gaseous NbH2⁺, quintet, rearranged, cation of: niobium dihydride; r2SCAN-D4//ωB97X-D3(BJ); triplet–quintet electronic energy gap, E(triplet) − E(quintet): 0.56 eV
gaseous MoCl(NMe2), name: chloro(dimethylamido)molybdenum; r2SCAN-D4//ωB97X-D3(BJ); triplet–quintet electronic energy gap, E(triplet) − E(quintet): 0.91 eV
gaseous WH3⁻, quintet, anion of: tungsten trihydride; ωB97M-V//ωB97X-D3(BJ); triplet–quintet electronic energy gap, E(triplet) − E(quintet): 0.50 eV
gaseous MoCl2(OEt)⁻, quintet, anion of: dichloro(ethoxo)molybdenum; PBE0-D3(BJ)//ωB97X-D3(BJ); triplet–quintet electronic energy gap, E(triplet) − E(quintet): 0.60 eV